DFT results

BiZrHf2 (P21/m) | DFT (r2SCAN) | unscreened free-electron (Drude) plasma energy 3.09 eV | minimum principal-axis bare plasma energy ħω_p,min 2.08 eV | ħω of the lowest plasmon 16.29 eV | solar energy absorption of an opaque layer 48 % | T_lum (film thickness 10 nm) 28 % | hyperbolic window width 0.00 eV
Mn2TiB2 (I4/mmm) | DFT (r2SCAN) | unscreened free-electron (Drude) plasma energy 2.97 eV | minimum principal-axis bare plasma energy ħω_p,min 2.76 eV | ħω of the lowest plasmon 8.64 eV | solar energy absorption of an opaque layer 42 % | T_lum (film thickness 10 nm) 15 % | hyperbolic window width 0.00 eV
Al4AgLa5 (P4/mmm) | DFT (r2SCAN) | unscreened free-electron (Drude) plasma energy 2.60 eV | minimum principal-axis bare plasma energy ħω_p,min 2.00 eV | ħω of the lowest plasmon 11.74 eV | plasmonic quality factor −ε_1/ε_2 at 633 nm 0.29 | solar energy absorption of an opaque layer 38 % | T_lum (film thickness 10 nm) 21 %
Ni3Sr2 (Cmce) | DFT (r2SCAN) | unscreened free-electron (Drude) plasma energy 2.53 eV | minimum principal-axis bare plasma energy ħω_p,min 1.77 eV | ħω of the lowest plasmon 8.79 eV | plasmonic quality factor −ε_1/ε_2 at 633 nm 0.01 | solar energy absorption of an opaque layer 47 % | T_lum (film thickness 10 nm) 28 %
Pt3ZrMg2 (P-3m1) | DFT (r2SCAN) | unscreened free-electron (Drude) plasma energy 5.46 eV | ħω of the lowest plasmon 12.88 eV | plasmonic quality factor −ε_1/ε_2 at 633 nm 0.96 | solar energy absorption of an opaque layer 31 % | T_lum (film thickness 10 nm) 43 % | hyperbolic window width 0.00 eV
Ti5VRu6 (Immm) | DFT (r2SCAN) | unscreened free-electron (Drude) plasma energy 4.14 eV | minimum principal-axis bare plasma energy ħω_p,min 3.99 eV | ħω of the lowest plasmon 10.92 eV | solar energy absorption of an opaque layer 42 % | T_lum (film thickness 10 nm) 9 % | hyperbolic window width 0.00 eV
Ba2Ca6Pt (Fm-3m) | DFT (r2SCAN) | unscreened free-electron (Drude) plasma energy 2.34 eV | ħω of the lowest plasmon 4.33 eV | optical transparency window width ΔE above the plasmon 0.00 eV | plasmonic quality factor −ε_1/ε_2 at 633 nm 0.60 | solar energy absorption of an opaque layer 39 % | T_lum (film thickness 10 nm) 49 %
IrRhScSi2 (I-4m2) | DFT (r2SCAN) | unscreened free-electron (Drude) plasma energy 4.49 eV | minimum principal-axis bare plasma energy ħω_p,min 3.91 eV | ħω of the lowest plasmon 18.49 eV | solar energy absorption of an opaque layer 45 % | T_lum (film thickness 10 nm) 27 % | hyperbolic window width 0.00 eV
PtIrMg6Sr2 (Fm-3m) | DFT (r2SCAN) | unscreened free-electron (Drude) plasma energy 3.80 eV | ħω of the lowest plasmon 9.85 eV | solar energy absorption of an opaque layer 50 % | T_lum (film thickness 10 nm) 28 % | ⟨ε_2^inter⟩ (800–2500 nm) 15
SnNb14Sb (Cmmm) | DFT (r2SCAN) | unscreened free-electron (Drude) plasma energy 4.45 eV | minimum principal-axis bare plasma energy ħω_p,min 3.86 eV | ħω of the lowest plasmon 20.27 eV | plasmonic quality factor −ε_1/ε_2 at 633 nm 0.24 | solar energy absorption of an opaque layer 36 % | T_lum (film thickness 10 nm) 19 %
Au2Ag9Sb (P4/mmm) | DFT (r2SCAN) | unscreened free-electron (Drude) plasma energy 6.71 eV | minimum principal-axis bare plasma energy ħω_p,min 6.55 eV | plasmonic quality factor −ε_1/ε_2 at 633 nm 2.3 | solar energy absorption of an opaque layer 21 % | T_lum (film thickness 10 nm) 42 % | hyperbolic window width 0.00 eV
Ga5ZnMg6 (Cmmm) | DFT (r2SCAN) | unscreened free-electron (Drude) plasma energy 8.86 eV | minimum principal-axis bare plasma energy ħω_p,min 8.43 eV | ħω of the lowest plasmon 13.05 eV | plasmonic quality factor −ε_1/ε_2 at 633 nm 0.98 | solar energy absorption of an opaque layer 17 % | T_lum (film thickness 10 nm) 18 %
BaMgIrSi (P4/nmm) | DFT (r2SCAN) | unscreened free-electron (Drude) plasma energy 3.81 eV | minimum principal-axis bare plasma energy ħω_p,min 1.46 eV | ħω of the lowest plasmon 8.69 eV | plasmonic quality factor −ε_1/ε_2 at 633 nm 0.28 | solar energy absorption of an opaque layer 46 % | T_lum (film thickness 10 nm) 47 %
MgCoSi3 (Cmmm) | DFT (r2SCAN) | unscreened free-electron (Drude) plasma energy 4.71 eV | minimum principal-axis bare plasma energy ħω_p,min 3.08 eV | ħω of the lowest plasmon 18.25 eV | solar energy absorption of an opaque layer 45 % | T_lum (film thickness 10 nm) 30 % | hyperbolic window width 0.00 eV
Pt2PdRhBa8 (Cmmm) | DFT (r2SCAN) | unscreened free-electron (Drude) plasma energy 1.89 eV | minimum principal-axis bare plasma energy ħω_p,min 1.83 eV | ħω of the lowest plasmon 6.80 eV | plasmonic quality factor −ε_1/ε_2 at 633 nm 0.41 | solar energy absorption of an opaque layer 54 % | T_lum (film thickness 10 nm) 51 %
ordered Ta0.875Nb0.125 (I4/mmm) | DFT (r2SCAN) | unscreened free-electron (Drude) plasma energy 7.99 eV | minimum principal-axis bare plasma energy ħω_p,min 7.61 eV | ħω of the lowest plasmon 21.70 eV | plasmonic quality factor −ε_1/ε_2 at 633 nm 0.60 | solar energy absorption of an opaque layer 32 % | T_lum (film thickness 10 nm) 44 %